Simulation summary

The (100) facet of orthorhombic Sc2MnRh3 (space group Cmmm) (6.5 Å thick film) was studied in HSEsol, where its computed energy band gap equals 0.0 eV.
Within HSE06 hybrid DFT, the (110) facet of monoclinic PtPdTe4 (space group C2/m) (4.0 Å thick film) is found to have a computed energy band gap of 0.0 eV.
cubic MnIr3 (space group Pm-3m) was studied in BEEF-vdW, where its computed energy band gap equals 0.0 eV.
Within HISS+SOC, tetragonal Ti3Zn2Ga (space group P4/mmm) is found to have a computed energy band gap of 0.0 eV.
Within HSE06 hybrid DFT, monoclinic Ag6P2Te7S (space group Pm) is found to have a computed energy band gap of 0.7 eV.
The (110) facet of tetragonal TiV4Pt5 (space group P4/mmm) (3.8 Å thick film) was studied in HSE06 hybrid DFT, where its computed energy band gap equals 0.0 eV.
Within HSE06 hybrid DFT, the (100) surface of Pb4SnSe5 (space group C2/m) (12.4 Å film) is found to have a computed energy band gap of 1.2 eV.
Within DFT-LDA, the (110) surface of ZnIn8 (space group I4/mmm) (14.0 Å film) is found to have a computed energy band gap of 0.0 eV.
Ba3Sr (space group Cmcm) was studied in HSE12s, where its computed energy band gap equals 0.0 eV.
The (11-20) facet of trigonal Si4CGe3 (space group P3m1) (7.4 Å thick film) was studied in HSE06 hybrid DFT, where its computed energy band gap equals 1.0 eV.
Within HSE12s, NbMo3 (space group Fm-3m) is found to have a computed energy band gap of 0.0 eV.
Within HSE06 hybrid DFT, the (110) facet of tetragonal Cs4TlCl5 (space group I4) (7.6 Å thick film) is found to have a computed energy band gap of 4.9 eV.